Computed values

Calculations on the reaction H* + H* → H2(g) (recombinative desorption) at neighbouring atoms of two dimers in one row (Si-H and Si-H) on H-covered Si0.25Ge0.75(001)-2×1, strained to the lattice of Si (−3.0%) (in-plane supercell area of 2.36 nm²) with RPBE//r²SCAN+rVV10 (remark: r2SCAN+rVV10 missed its lab check on barriers; one random arrangement of the alloy) yield an overall ΔE‡ including the desorption step (greatest rise from any state to any that follows it) of 2.18 eV.
Calculations on inward migration of H at the mixed Mo/Si-terminated (110) surface of tetragonal MoSi2 (θ_H = 9.3 nm⁻² (5 atoms/cell), least-bound adatom, IS: lowest on-surface minimum, FS: lowest subsurface minimum at depth ≤ 2.15 Å, rest of the adlayer still adsorbed) with BEEF-vdW on rescaled rev-vdW-DF2 geometries (remark: not checked against measurements; metastable, as a structure with two adatoms bonded lies lower) yield an Ea (overall, without ZPE) of 1.35 eV.